Task: estimate the revTPSS result for NbFePb<sub>2</sub>O<sub>6</sub> (Fm-3m, cubic) (remark: not the ground state).
Answer: largest spin moment on one atom 4.028 μB
Measurements on PbFe0.5Nb0.5O3 (alloy, rhombohedral perovskite, R3) find an ordered moment of 2.55 μB (polycrystal, for Fe, 4.2 K, neutron diffraction).